Within BLYP, Magnéli phase Ti8O15 is found to have an electronic density of states near the Fermi level (within about 0.4 eV) of 0.516 states/eV per atom, a DOS spin polarization near EF of 19.56 % and a largest single-site spin moment (m_max) of 0.355 Bohr magnetons. Cadmium substituting for gallium in HfZn3Ga3 (R-3m) (1 in every 12 substituted) was studied in r²SCAN, where its electronic density of states near the Fermi level (within about 0.4 eV) equals 0.307 states/eV per atom. A neutral niobium vacancy defect (site 2 of 2) in Ta4Nb2C3 (P3m1) (supercell size: 36 atoms) was studied in PBEsol, where its electronic density of states near the Fermi level (within about 0.4 eV) equals 0.415 states/eV per atom. Copper substituting for zinc (next to 4 Ca and 4 Sr) in SrCa3Zn2 (P4mm) (1 in every 8 substituted) was studied in r2SCAN+D3(BJ)-ATM+SOC, where its electronic density of states near the Fermi level (within about 0.4 eV) equals 0.782 states/eV per atom. AgCu6Ga (Amm2) was studied in PBEsol, where its electronic density of states near the Fermi level (within about 0.4 eV) equals 0.276 states/eV per atom. Within HSE06, a neutral Al vacancy in Y3Au2Al (P4/mmm) (24-atom cell) is found to have an electronic density of states near the Fermi level (within about 0.4 eV) of 0.532 states/eV per atom. BaCa3Pd (Pm-3m) was studied in AM05, where its electronic density of states near the Fermi level (within about 0.4 eV) equals 0.900 states/eV per atom. A neutral Ti-on-Al antisite in Ti3Co2Al3 (P-62m) (24-atom cell) was studied in r²SCAN, where its electronic density of states near the Fermi level (within about 0.4 eV) equals 0.711 states/eV per atom. Sulfur substituting for selenium (8-fold site) in Pd3Se2 (Cmcm) (1 in every 12 substituted) was studied in PBEsol, where its electronic density of states near the Fermi level (within about 0.4 eV) equals 0.604 states/eV per atom. Mg4Pd3 (R-3) was studied in r²SCAN (remark: doubtful), where its electronic density of states near the Fermi level (within about 0.4 eV) equals 0.369 states/eV per atom. Within HSE06, PdSe (palladium monoselenide) (P4_2/mmc) is found to have an electronic density of states near the Fermi level (within about 0.4 eV) of 0.067 states/eV per atom. Within HSE06, Hf substituting for Ta (site 2 of 2) in TaSi2C3 (Cm) (1 in 6) is found to have an electronic density of states near the Fermi level (within about 0.4 eV) of 0.157 states/eV per atom.